Calculations on GaEt3 adsorbed on hydroxylated anatase TiO2(001), with 4.7 terminal OH per nm² (coverage 0.78 per nm², intact) with RPBE-D3//r2SCAN+rVV10 (remark: not checked against measurements; the real surface's reconstruction is left out) yield an adsorption energy (negative if bound) of -0.92 eV.

With RPBE-D3//r2SCAN+rVV10, we obtain for TaCl5 on the fully Si–H terminated Si(111) surface (adsorbed as the whole molecule, 0.87 per square nanometre) (remark: not checked against measurements) an adsorption energy (negative if bound) of -0.42 eV.

With r2SCAN+rVV10, we obtain for SOCl2 adsorbed on α-cristobalite SiO2(101) with 2.4 –OSi(CH3)3 and 2.4 –OH per nm² (adsorbed as the whole molecule, 0.61 per square nanometre) (remark: not checked against measurements; distant slab atoms move, so it may depend on the cell's size; one of several forms of this termination; at best metastable, as a reacted form is lower in r2SCAN+rVV10) an adsorption energy (negative if bound) of -0.51 eV.

With r2SCAN+rVV10, we obtain for SiMe3F adsorbed on fluorinated monoclinic HfO2(-111), with 18.3 F per nm² (adsorbed as the whole molecule, 0.76 per square nanometre) (remark: not checked against measurements; the surface is metastable, as it has a lower form; a bond of the surface opens) an adsorption energy (negative if bound) of -1.13 eV.

Calculations on MeSH adsorbed on bare CoSi2(111), ending in a Si-Co-Si trilayer (coverage 0.91 per nm², intact) with rev-vdW-DF2 (remark: not checked against measurements) yield an adsorption energy (negative if bound) of -0.95 eV.

Calculations on HF adsorbed on hydroxylated α-Al2O3(0001), with 15.3 bridging OH per nm² (coverage 0.73 per nm², intact) with RPA@PBEsol//r2SCAN+rVV10 (remark: not checked against measurements) yield an adsorption energy (negative if bound) of -0.72 eV.

Calculations on freestanding monolayer h-BN with adsorbed OH (adsorbed as the whole molecule, 0.74 per square nanometre) with RPBE-D3//r2SCAN+rVV10 (remark: not checked against measurements) yield an adsorption energy (negative if bound) of -0.56 eV.

Calculations on H2 adsorbed on CO-precovered Mo(110) with 7.1 CO per nm² (surface cell area 1.12 nm²) with optB88-vdW//rev-vdW-DF2 (remark: the same calculation in rev-vdW-DF2 missed its lab check on clean surfaces) yield an adsorption energy (negative if bound) of -0.30 eV.

Calculations on the CH2CHCCH adsorbate on Ru(10-11) with RPBE//rev-vdW-DF2 (remark: the same calculation in rev-vdW-DF2 missed its lab check) yield an adsorption energy (negative if bound) of -2.78 eV and a formation energy (against CH4(g) and H2(g)) of 4.34 eV.

Calculations on COS/Cu(111), clean surface (adsorbed as the whole molecule, 1.14 per square nanometre) with r2SCAN+rVV10 (remark: this method missed its lab check; at best metastable, as a reacted form is lower in r2SCAN+rVV10) yield an adsorption energy (negative if bound) of -0.39 eV.

With RPBE-D3//r2SCAN+rVV10, we obtain for MeOH adsorbed on fluorinated monoclinic ZrO2(-111), with 18.0 F per nm² (adsorbed as the whole molecule, 0.75 per square nanometre) (remark: not checked against measurements; the surface is metastable, as it has a lower form; a bond of the surface opens) an adsorption energy (negative if bound) of -0.88 eV.

Calculations on adsorbed atomic Cl on Si-terminated, (112)-oriented tetragonal MoSi2 predosed with O to a coverage of 14.5 × 10¹⁴ atoms/cm² (surface cell area 1.24 nm²) with rev-vdW-DF2 (remark: this method missed its lab check on clean surfaces; the surface itself rearranges; the layer rearranges into a higher form than its reference, and a lower one may exist; the layer has a lower arrangement that the search missed; may include a further rebuilding of the surface) yield an adsorption energy (negative if bound) of -3.34 eV and a change in adsorption energy from the clean surface (positive if weaker) of 0.44 eV.

Calculations on Hf(NEtMe)4 adsorbed on bare AlN(10-10) (coverage 0.59 per nm², intact) with ωB97M-V//r2SCAN+rVV10 (remark: not checked against measurements; partly dissociated, with a bond stretched by over 18%; at best metastable, as a reacted form is lower in r2SCAN+rVV10) yield an adsorption energy (negative if bound) of -5.88 eV.

Calculations on Rh(acac)(CO)2 adsorbed on Rh(111) precovered with 5.1 O per nm² (1.57 nm² cell, acac: acetylacetonate) with r2SCAN+rVV10//rev-vdW-DF2 (remark: the same calculation in rev-vdW-DF2 missed its lab check on clean surfaces; the slab's lower magnetic state isn't used) yield an adsorption energy (negative if bound) of -3.21 eV and a change in adsorption energy from the clean surface (positive if weaker) of 0.74 eV.

Calculations on Sc(acac)3 adsorbed on Al/Sc-terminated Al3Sc(111) (acac: acetylacetonate) with optB88-vdW//rev-vdW-DF2 (remark: the same calculation in rev-vdW-DF2 missed its lab check) yield an adsorption energy (negative if bound) of -3.14 eV and a formation energy (against Sc(s), CH4(g), H2O(g) and H2(g)) of 6.28 eV.

Calculations on WCl6/Co(0001), clean surface (adsorbed as the whole molecule, 1.19 per square nanometre) with vdW-DF2 (remark: the same calculation in r2SCAN+rVV10 missed its lab check; partly dissociated, with a bond stretched by over 18%; at best metastable, as a reacted form is lower in r2SCAN+rVV10) yield an adsorption energy (negative if bound) of -1.71 eV.

With rev-vdW-DF2//r2SCAN+rVV10, we obtain for SiH3(NMe2) adsorbed on fluorinated β-Ga2O3(010), with 2.9 terminal F and 8.7 bridging F per nm² (coverage 0.73 per nm², intact) (remark: not checked against measurements; the surface is metastable, as it has a lower form) an adsorption energy (negative if bound) of -1.49 eV.

Calculations on SiH4 on O-terminated TiN(111), with 1 ML O in the next-layer N sites and 1/3 of the O atoms capped by H (adsorbed as the whole molecule, 1.08 per square nanometre) with RPA@PBEsol//r2SCAN+rVV10 (remark: not checked against measurements; an idealized termination) yield an adsorption energy (negative if bound) of -0.25 eV.

Calculations on H2 on the clean wurtzite ZnO(10-10) surface (adsorbed as the whole molecule, 0.75 per square nanometre) with rev-vdW-DF2//r2SCAN+rVV10 yield an adsorption energy (negative if bound) of -0.15 eV.

With r2SCAN+rVV10, we obtain for BuSH adsorbed on Si0.5Ge0.5(100)-(2×1), with one H on each dimer atom (adsorbed as the whole molecule, 0.82 per square nanometre) (remark: not checked against measurements; one random arrangement of the alloy) an adsorption energy (negative if bound) of -0.40 eV.

With RPBE-D3//r2SCAN+rVV10, we obtain for SiH2Cl2 adsorbed on H-terminated Ge(100)-(2×1) with one H per dimer atom (adsorbed as the whole molecule, 0.78 per square nanometre) (remark: not checked against measurements) an adsorption energy (negative if bound) of -0.27 eV.

With RPA@PBEsol//r2SCAN+rVV10, we obtain for Mo(CO)6 adsorbed on amorphous Si3N4 with 4.3 NH2 and 4.3 NH per nm² (adsorbed as the whole molecule, 0.86 per square nanometre) (remark: not checked against measurements; one small patch, and a learned potential made the glass; the surface is metastable, as it has a lower form; at best metastable, as a reacted form is lower in r2SCAN+rVV10) an adsorption energy (negative if bound) of -0.41 eV.

Calculations on benzene adsorbed on a free monolayer of MoS2 (adsorbed as the whole molecule, 0.72 per square nanometre) with rev-vdW-DF2//r2SCAN+rVV10 (remark: not checked against measurements) yield an adsorption energy (negative if bound) of -0.48 eV.

Calculations on C2H2(ads) on TiSi2(021) (C49 structure, Si termination, a < c < b) with r2SCAN+rVV10//rev-vdW-DF2 (remark: the same calculation in rev-vdW-DF2 missed its lab check) yield an adsorption energy (negative if bound) of -2.62 eV and a formation energy (against CH4(g) and H2(g)) of 2.29 eV.